Computed values

CH2CCHNCH* dissociating to CH2CCHN* + CH* on Al/Cu-terminated θ-CuAl2 (101) / rev-vdW-DF2 (remark: the surface itself rearranges) / dTS(C-N), breaking bond: 2.10 Å / ν‡ (magnitude of the imaginary frequency, fixed slab): 142 1/cm / total net Bader charge of the adsorbed species in the TS geometry: -3.35 e / ZPE(TS) − ZPE(reactant state): -0.12 eV